triclinic RhAgF6 (space group P-1) was studied in r2SCAN meta-GGA, where its effective mass of holes at an angle of 17° to [101] equals 1.3 m_0, its effective hole mass at 21 degrees from the direction perpendicular to the a–c plane equals 3.9 m_0 and its effective mass of holes at an angle of 17° to [10−1] equals 5.7 m_0.